Calculated properties

monoclinic HfO2(001) film on an amorphous SiO2 substrate, Hf atom (bonded to 6 O at 1.93 to 2.23 Å and 1 H at 2.10 Å; bonded to the added H; 1.3 Å into the monoclinic HfO2 from the interface) at interstitial H (charge -1; 0.5 Å into the amorphous SiO2 from the interface) in a stack by DFT-HSE06 (remark: one small model of the interface) => intrinsic-atomic-orbital (IAO) charge of Hf (ground state) 1.49 e
Hf0.5Zr0.5O2 (orthorhombic, (100) orientation) on SiO2 (amorphous), Hf atom (bonded to 2 F at 1.92 to 2.14 Å and 4 O at 1.95 to 2.25 Å; bonded to the added F; 0.9 Å into the orthorhombic Hf0.5Zr0.5O2 from the interface) at an O vacancy with added 2 F (charge 0; at the interface) in a stack by DFT-HSE06 (remark: one small model of the interface; the alloy is an ordered stand-in) => intrinsic-atomic-orbital (IAO) charge of Hf (ground state) 1.64 e
amorphous HfO2 on an amorphous In3GaZn2O8 substrate, Hf atom (bonded to 5 O at 2.00 to 2.19 Å and 1 N at 2.17 Å; bonded to the added N; 1.5 Å into the amorphous HfO2 from the interface) at N on O's site with added H (charge 0; 0.9 Å into the amorphous In3GaZn2O8 from the interface) in a stack by DFT-HSE06 (remark: one small model of the interface) => intrinsic-atomic-orbital (IAO) charge of Hf (ground state) 1.53 e
amorphous HfO2 on an amorphous InGaZnO4 substrate, Hf atom (bonded to 8 O at 1.99 to 2.49 Å; 2.0 Å from the defect's centre; 5.3 Å into the amorphous HfO2 from the interface) at an O vacancy (charge +2; 3.7 Å into the amorphous HfO2 from the interface) in a stack by DFT-HSE06 (remark: one small model of the interface; includes a wider rearrangement of the stack) => intrinsic-atomic-orbital (IAO) charge of Hf (ground state) 1.54 e